Computed values

crystal	space group	method	result
monoclinic SrOsO₅	Cc, #9	r²SCAN	conduction-band density-of-states effective mass 2.4 m₀; conduction-band effective DOS at 300 K 9.1e+19 cm^-3; spacing of the two lowest CBs 0.14 eV; hole mass 7.3 m₀; m_dh* 14 m₀; effective density of states for holes at T = 300 K 1.3e+21 cm^-3
triclinic K₂PbCrCl₆	P1̄, #2	r²SCAN+U+rVV10	conduction-band density-of-states effective mass 6.7 m₀; conduction-band effective DOS at 300 K 4.4e+20 cm^-3; ΔE to next CB (same spin) 1.29 eV; hole mass 4.1 m₀; m_dh* 4.0 m₀; effective density of states for holes at T = 300 K 2e+20 cm^-3
tetragonal La₂Cu₄InSn₃	P4̄m2, #115	r²SCAN	colour parameter L* 77; CIELAB a* 0.00; CIE b* 3; colour coordinate C* (CIELAB) 3
monoclinic Yb₂(SeO₄)₃	P2₁/c, #14	r²SCAN	occupation n_2p per O atom 4.9; O 2p-band center vs. VBM (occupied states) -2.37 eV
tetragonal TaSiAs	P4/nmm, #129	r²SCAN	Im ε_inter at ħω = 3 eV 26; Im ε_inter at ħω = 5 eV 15
orthorhombic MgFe₂B₄	Immm, #71	r²SCAN	11 component of the elastic stiffness tensor in Voigt notation 525 GPa; 12 component of the elastic stiffness tensor in Voigt notation 81.3 GPa; 13 component of the elastic stiffness tensor in Voigt notation 68.8 GPa; 22 component of the elastic stiffness tensor in Voigt notation 330 GPa; 23 component of the elastic stiffness tensor in Voigt notation 102 GPa; 33 component of the elastic stiffness tensor in Voigt notation 441 GPa
tetragonal Ca₈As₅I	I4̄, #82	r²SCAN+rVV10	K_0 46 GPa
rhombohedral Sc₄NiRu₂Sn	R3̄m, #166	r²SCAN	position of the reflectivity dip 560 nm; R_min at the reflectivity dip 37 %